Simulation summary

Formula	Space group	System	Theory	Remark	Result	experiment
cubic ordered Mg₀.₅Cd₀.₅Ag	Fm-3m, no. 225	-	DFT-r2SCAN	not checked against measurements	λ_ep 0.287; transport electron-phonon coupling constant λ_tr 0.293; ω_log 9.47 meV	-
hexagonal SrNi₂Ge	P6₃/mmc, no. 194	-	DFT-r2SCAN	not checked against measurements	λ_ep 0.302; transport electron-phonon coupling constant λ_tr along a 0.306; transport electron-phonon coupling constant λ_tr along c 0.276; ω_log 14.4 meV	-
hexagonal Al₅W	P6₃22, no. 182	-	DFT-PBEsol	not checked against measurements	λ_ep 0.165; transport electron-phonon coupling constant λ_tr along a 0.160; transport electron-phonon coupling constant λ_tr along c 0.178; ω_log 25.0 meV	-
hcp Zn	-	-	DFT-r2SCAN	not checked against measurements	λ_ep 0.532; transport electron-phonon coupling constant λ_tr along a 0.432; transport electron-phonon coupling constant λ_tr along c 0.820; ω_log 9.40 meV	electron–phonon coupling constant = 0.38 (by McMillan's formula, from Tc and Debye temperature, mu* = 0.1)
orthorhombic Ni₃Sn	Pmmn, no. 59	with the a axis shorter than b	DFT-r2SCAN	not checked against measurements	λ_ep 0.142; transport electron-phonon coupling constant λ_tr along a 0.147; transport e-ph coupling strength in the b direction, λ_tr,b 0.142; transport electron-phonon coupling constant λ_tr along c 0.146; ω_log 17.9 meV	-
half-Heusler MgNiSb	F-43m, no. 216	-	DFT-PBEsol	not checked against measurements	λ_ep 0.259; transport electron-phonon coupling constant λ_tr 0.249; ω_log 17.2 meV	-
beta-PdZn	P4/mmm, no. 123	-	DFT-r2SCAN	not checked against measurements	λ_ep 0.177; transport electron-phonon coupling constant λ_tr along a 0.178; transport electron-phonon coupling constant λ_tr along c 0.212; ω_log 13.2 meV	-
L12 ScIr3	Pm-3m	-	r2SCAN+SOC	not checked against measurements	λ_ep 0.792; transport electron-phonon coupling constant λ_tr 0.765; ω_log 14.3 meV	-
hexagonal LaCu₂	P6/mmm, no. 191	-	DFT-PBEsol	not checked against measurements	λ_ep 0.415; transport electron-phonon coupling constant λ_tr along a 0.406; transport electron-phonon coupling constant λ_tr along c 0.420; ω_log 9.47 meV	-
MgNi2Sn	Fm-3m	-	RPBE	not checked against measurements	λ_ep 0.339; transport electron-phonon coupling constant λ_tr 0.379; ω_log 11.7 meV	-
orthorhombic ZrIr	Cmcm, no. 63	-	RPBE	not checked against measurements	λ_ep 0.201; transport electron-phonon coupling constant λ_tr along a 0.218; transport e-ph coupling strength in the b direction, λ_tr,b 0.220; transport electron-phonon coupling constant λ_tr along c 0.194; ω_log 11.6 meV	-
alpha′-Ag₃In	-	-	DFT-PBEsol	not checked against measurements	λ_ep 0.306; transport electron-phonon coupling constant λ_tr 0.317; ω_log 9.18 meV	-
orthorhombic Ca₂MgPt₂	Immm, no. 71	-	DFT-r2SCAN	not checked against measurements	λ_ep 0.220; transport electron-phonon coupling constant λ_tr along a 0.215; transport e-ph coupling strength in the b direction, λ_tr,b 0.231; transport electron-phonon coupling constant λ_tr along c 0.203; ω_log 12.9 meV	-
cubic Pt₇Cu	Fm-3m, no. 225	-	DFT-PBEsol	not checked against measurements	λ_ep 0.389; transport electron-phonon coupling constant λ_tr 0.391; ω_log 12.3 meV	-
NiAs-type CuSn	P6₃/mmc, no. 194	-	RPBE	not checked against measurements	λ_ep 0.392; transport electron-phonon coupling constant λ_tr along a 0.379; transport electron-phonon coupling constant λ_tr along c 0.409; ω_log 9.84 meV	-
WAlB MAB phase	-	-	r2SCAN+SOC	not checked against measurements	λ_ep 0.251; transport electron-phonon coupling constant λ_tr along a 0.249; transport e-ph coupling strength in the b direction, λ_tr,b 0.271; transport electron-phonon coupling constant λ_tr along c 0.247; ω_log 24.4 meV	-